Compound & Space group & System & Theory & Remark & Result \\
\hline
SrLaNiO4 & I4mm & - & r²SCAN+rVV10 & - & DOS within ~0.4 eV of EF 0.118 states/eV per atom; spin polarization P close to the Fermi level 92.55 %; highest spin magnetic moment among all atomic sites 1.005 μ_B \\
La3 Ru2 Sn7 & P2/m & neutral vacant lanthanum site (next to 4 Ru and 10 Sn), 24-site supercell & optB88-vdW & - & DOS within ~0.4 eV of EF 0.580 states/eV per atom \\
MoAl5 & R-3c & - & BEEF-vdW & - & DOS within ~0.4 eV of EF 0.265 states/eV per atom \\
Ge1 Mg2 & P4/nmm & - & HSE06 hybrid DFT & - & DOS within ~0.4 eV of EF 0.218 states/eV per atom \\
Ga3 Mg3 Pd2 Rh1 & P-62m & indium on the magnesium site, 1/9 substitution & r²SCAN+SOC & - & DOS within ~0.4 eV of EF 0.379 states/eV per atom \\
TiNb2Zn6 & P6/mmm & neutral Ti-on-Nb antisite, 27-atom cell & vdW-DF-cx & - & DOS within ~0.4 eV of EF 0.666 states/eV per atom \\
La8Sb5Te & I-4 & neutral La vacancy (site 1 of 2), 28-atom cell & r2SCAN meta-GGA & - & DOS within ~0.4 eV of EF 0.879 states/eV per atom \\
Al2 Ca1 Si2 & P63/mmc & - & DFT-LDA & - & DOS within ~0.4 eV of EF 0.199 states/eV per atom \\
Al1 P1 Ti3 & Cmcm & - & r2SCAN meta-GGA & - & DOS within ~0.4 eV of EF 0.775 states/eV per atom; Voigt–Reuss–Hill shear modulus 60.73 GPa; Young's modulus E in the Hill approximation 155.9 GPa; Poisson's ratio from the Hill-averaged bulk and shear moduli 0.284; aggregate compressional wave velocity VP 7.093 km/s; speed of sound (shear waves, polycrystal) 3.897 km/s \\
As1 Si2 Sr5 & Fmmm & - & r²SCAN+SOC & - & DOS within ~0.4 eV of EF 0.307 states/eV per atom \\
In7 Mg1 Sr2 & P-4m2 & neutral carbon in an interstitial position, 30-site supercell & r2SCAN meta-GGA & - & DOS within ~0.4 eV of EF 0.303 states/eV per atom \\
L21 MnCo2Al & - & silicon on the aluminum site, 1/8 substitution & r²SCAN+rVV10 & - & DOS within ~0.4 eV of EF 0.612 states/eV per atom; spin polarization P close to the Fermi level 36.65 %; total magnetic moment per cell 33.58 μ_B; highest spin magnetic moment among all atomic sites 3.034 μ_B \\
1T-SiTe2 & P-3m1 & Ag substituting for Si, 1 in 9 & r²SCAN+D3(BJ) & - & DOS within ~0.4 eV of EF 0.374 states/eV per atom \\
TaCoAl5 & P4/mmm & Cu substituting for Co, 1 in 4 & TM & - & DOS within ~0.4 eV of EF 0.481 states/eV per atom \\
In3 La3 Pt2 Rh1 & P31m & lead on the indium site, 1/9 substitution & r2SCAN meta-GGA & - & DOS within ~0.4 eV of EF 0.642 states/eV per atom \\
PtPd4Cu3 & Pmma & neutral Pt-on-Cu antisite (site 1 of 3), 32-atom cell & DFT (PBEsol) & - & DOS within ~0.4 eV of EF 0.968 states/eV per atom \\
Ag2 Al4 Ni1 & I4mm & neutral vacant aluminum site (next to 4 Ni), 35-site supercell & DFT (PBEsol) & - & DOS within ~0.4 eV of EF 0.402 states/eV per atom \\
Ga3 Pt4 Sn1 Sr2 & P-4m2 & neutral native tin interstitial, 30-site supercell & DFT (PBEsol) & doubtful: a label or description may not fit the structure that was computed & DOS within ~0.4 eV of EF 0.441 states/eV per atom \\
tetragonal CaSi2 & - & - & MS-PBEl & - & DOS within ~0.4 eV of EF 0.267 states/eV per atom \\
1T-TaS2 & P-3m1 & indium on the tantalum site, 1/9 substitution & rVV10 & - & DOS within ~0.4 eV of EF 0.463 states/eV per atom \\
Bi1 Si2 Ti5 & Fmmm & arsenic on the silicon site, 1/8 substitution & HSE06 hybrid DFT & - & DOS within ~0.4 eV of EF 0.652 states/eV per atom \\
Ag2Cu7Al3 & Imm2 & - & HISS & - & DOS within ~0.4 eV of EF 0.217 states/eV per atom \\
2H-NbSe2 & - & magnesium on the niobium site, 1/8 substitution & HSE06+D3(BJ) & - & DOS within ~0.4 eV of EF 0.411 states/eV per atom \\
Al1 Cu1 In1 & Ima2 & - & r²SCAN+D3(BJ) & - & DOS within ~0.4 eV of EF 0.332 states/eV per atom \\
Nb3Au & Pm-3n & La substituting for Nb, 8.33% La & MGGAC & - & DOS within ~0.4 eV of EF 0.978 states/eV per atom \\
Bi1 Mg15 & P-6m2 & lithium on the magnesium site (site 2 of 5), 1/30 substitution & v2-sregTM & - & DOS within ~0.4 eV of EF 0.428 states/eV per atom \\
Ag2 Au2 Bi1 Sn1 & I4mm & neutral tin antisite on the bismuth site, 30-site supercell & HSE06 hybrid DFT & - & DOS within ~0.4 eV of EF 0.294 states/eV per atom \\
orthorhombic PtSi & Pnma & rhenium on the platinum site, 1/16 substitution & BEEF-vdW & - & DOS within ~0.4 eV of EF 0.256 states/eV per atom \\
Al2 Mo5 W1 & P-4m2 & neutral vacant molybdenum site (site 1 of 2), 32-site supercell & MS0 & - & DOS within ~0.4 eV of EF 0.507 states/eV per atom \\
Mo1 Nb1 Si1 & Pnma & - & DFT (PBEsol) & - & DOS within ~0.4 eV of EF 0.675 states/eV per atom; Voigt–Reuss–Hill shear modulus 101.9 GPa; Young's modulus E in the Hill approximation 266.1 GPa; Poisson's ratio from the Hill-averaged bulk and shear moduli 0.306; aggregate compressional wave velocity VP 6.796 km/s; speed of sound (shear waves, polycrystal) 3.593 km/s \\
A15 Mo3Ge & - & yttrium on the molybdenum site, 1/24 substitution & DFT (PBEsol) & - & DOS within ~0.4 eV of EF 0.497 states/eV per atom \\
Fe1 Si1 & Pm-3m & osmium on the iron site, 6.25% Os doping & rMS-RPBEl & - & DOS within ~0.4 eV of EF 0.324 states/eV per atom \\